Task: estimate the PBEsol (partly with r2SCAN force constants) + T-matrix and Boltzmann transport result for a N interstitial defect in zinc(II) oxide (ZnO) (1 × 10^20 defects per cm^3, each with charge +1 and 2 unpaired electrons, no phonon scattering by free carriers) (remark: the same calculation in r2SCAN missed its lab check on dopants that give free carriers; the defect's scattering is probably a little low; leaves out scattering by the defect's spin or reorientation; from a small supercell, whose images affect the defect strongly; the longest shear waves are probably too slow).
Answer: mean phonon-defect scattering rate at 0.5 THz (force-constant perturbation only) 0.021 ns⁻¹ and mean phonon-defect scattering rate at 1 THz (force-constant perturbation only) 0.28 ns⁻¹

Q: What does r2SCAN + T-matrix and Boltzmann transport give for Al on the C site in 4H-carborundum (4H, hexagonal C site, q=+4, 1 unpaired e⁻, Al in a vacancy–interstitial-like position, 1·10²⁰ defects per cm³, free-carrier scattering neglected) (remark: this method missed its lab check on dopants that give free carriers; the defect's scattering is probably a little low; leaves out scattering by the defect's spin or reorientation; rough, as its electronic state depends on the k-points)?
A: The mean phonon-defect scattering rate at 2 THz (force-constant perturbation only) is 2.0 ns⁻¹, the mean phonon-defect scattering rate at 3 THz (force-constant perturbation only) is 15 ns⁻¹, the mean phonon-defect scattering rate at 4 THz (force-constant perturbation only) is 85 ns⁻¹, the mean phonon-defect scattering rate at 6 THz (force-constant perturbation only) is 360 ns⁻¹, the mean phonon-defect scattering rate at 8 THz (force-constant perturbation only) is 190 ns⁻¹ and the mean phonon-defect scattering rate at 12 THz (force-constant perturbation only) is 200 ns⁻¹.

Task: estimate the r2SCAN + T-matrix and Boltzmann transport result for Fe on the In site in bixbyite indium sesquioxide (In site of S6 symmetry, q = +1, 4 unpaired e⁻, no free-carrier scattering, n_d = 1×10²⁰ cm⁻³) (remark: this method missed its lab check on dopants that give free carriers; the defect's scattering is probably a little low; leaves out scattering by the defect's spin or reorientation; the change in the bonds probably reaches beyond the atoms calculated).
Answer: mean phonon-defect scattering rate at 0.5 THz (force-constant perturbation only) 0.025 ns⁻¹, mean phonon-defect scattering rate at 1 THz (force-constant perturbation only) 0.35 ns⁻¹, mean phonon-defect scattering rate at 1.5 THz (force-constant perturbation only) 1.6 ns⁻¹, mean phonon-defect scattering rate at 2 THz (force-constant perturbation only) 5.5 ns⁻¹, mean phonon-defect scattering rate at 3 THz (force-constant perturbation only) 51 ns⁻¹ and mean phonon-defect scattering rate at 4 THz (force-constant perturbation only) 65 ns⁻¹

Task: estimate the r2SCAN + T-matrix and Boltzmann transport result for Br on the O site in β-gallia (O position with three nearest neighbors, two of them octahedral Ga, defect charge +1, 1E20 defects/cc, scattering by mobile carriers not included) (remark: this method missed its lab check on dopants that give free carriers; the defect's scattering is probably a little low).
Answer: mean phonon-defect scattering rate at 1.5 THz (force-constant perturbation only) 2.0 ns⁻¹, mean phonon-defect scattering rate at 2 THz (force-constant perturbation only) 13 ns⁻¹, mean phonon-defect scattering rate at 3 THz (force-constant perturbation only) 58 ns⁻¹, mean phonon-defect scattering rate at 4 THz (force-constant perturbation only) 76 ns⁻¹ and mean phonon-defect scattering rate at 6 THz (force-constant perturbation only) 84 ns⁻¹